NaSnCl3 (sodium trichlorostannate) (No. 8) / PBEsol / avg. NN distance at the Na site (5 neighbors) 2.812 Å